Simulation summary

| Compound | Space group | Case | Functional | Remark | Magnetic moment [μB/atom] | experiment |
|---|---|---|---|---|---|---|
| CrCu5P | P4/mmm | - | DFT (PBEsol) | not the ground state | 0.6 | - |
| CrFe2Si3 | Cmmm | - | vdW-DF2 | - | 0.8 | - |
| BaFeCoO6 | P312 | at 1.5 GPa | HSE06 hybrid DFT | - | 0.6 | - |
| Mn3Ge | P63/mmc | at 16 GPa | DFT (PBEsol) | - | 1.0 | Mn3Ge (D0_22, I4/mmm) at ambient pressure: saturation moment per atom 0.23 μB (298 K, composition Mn3.4Ge) |
| CaMn2Sb2 | P-3m1 | +3% biaxial strain in the (0001) plane, other dimensions held | DFT (PBEsol) | not the ground state | 1.4 | - |
| Mn2CrGeS6 | R3 | +3% uniaxial strain along [0001] | HISS | - | 1.1 | - |
| Cs2NaMnH6 | P-3m1 | -1.5% biaxial strain in the (0001) plane | AM05 | - | 0.2 | - |
| Ir3Co | Imm2 | spins 120° spiral | DFT (PBEsol) | - | 0.0 | - |
| ZrCo5 | F-43m | - | DFT (PBEsol) | - | 1.1 | - |
| MnPd2Co | I4/mmm | - | DFT (PBEsol) | - | 1.5 | - |
| ScFeSb | P63mc | spins alternating (11-20) planes | SOGGA | - | 0.0 | - |
| VMn11B2C2 | Amm2 | - | DFT (PBE) | - | 0.2 | - |